DFT results

CuV₄S₈ (F4̄3m, no. 216) was studied in r2SCAN, where its bulk elastic modulus equals 78 GPa.